Calculated properties

Calculations on the 197Au nuclear gamma resonance (NGR) spectrum of Ag2AuGa8 (No. 12) with r²SCAN yield a quadrupole splitting (Au) of 0.94 mm/s, a field gradient Vzz (Au) of 8.80 ×10²¹ V/m² and a field gradient's asymmetry (Au) of 0.24.
Calculations on Yb3Ge5 on AlN(0001) with r²SCAN yield an interface energy of 1.64 J/m².